Sn3Te2Se (space group P-3m1, trigonal) by r2SCAN+rVV10 → volume 30 Å³ per atom
Mn4CoCSb4 (space group I4/m, tetragonal) by r2SCAN → volume 19 Å³ per atom
Cd3TeSe2 (space group Imm2, orthorhombic) by HSE06 → volume 31 Å³ per atom
Ca4AlSi3 (space group Imm2, orthorhombic) by r2SCAN → volume 25 Å³ per atom